First-principles data

| Crystal | Case | Theory | Remark | Ru 3d5/2 core-level shift with respect to the substrate line [eV] |
|---|---|---|---|---|
| clean (110)-oriented RuAl surface | surface Ru atom (bonded to 6 Al and 4 Ru, and to N of the adsorbate; 0.2 Å above the adsorbate-free surface's top heavy atom; one of 2 alike) beside intact adsorbed NH2, adsorbate coverage of 1.00 per nm² | RPBE ΔSCF on r²SCAN+rVV10 geometries | its lab check passed, but had no case like this | 0.34 |